According to rev-vdW-DF2, tetragonal RhFeSrP2 (I-4m2) has a cell volume per atom of 17 Å3/atom.
According to DFT (PBEsol), tetragonal VAlGe (P4/nmm) has a bulk modulus K of 131 GPa.